{"formula": "nickel monoaluminide (NiAl)", "sg": "No. 221", "case": "Zn substituting for Al (Zn_Al)", "xc": "RPBE", "remark": "not checked against measurements", "relative formation energy of Zn (most stable site = 0) under extreme Ni-rich conditions, at which a native defect forms at no energy cost [eV]": 0.00, "relative formation energy of Zn (most stable site = 0) under extreme Al-rich conditions, at which a native defect forms at no energy cost [eV]": 0.17, "formation energy relative to the most stable Zn site, at the midpoint of the chemical potential range [eV]": 0.00}